DFT results

With optB88-vdW, we obtain for ordered MgSe$_{0.25}$Te$_{0.75}$ (space group R3m, #160) (-1.6% isotropic strain within the (0001) plane) a calculated smallest direct gap of 1.919 eV.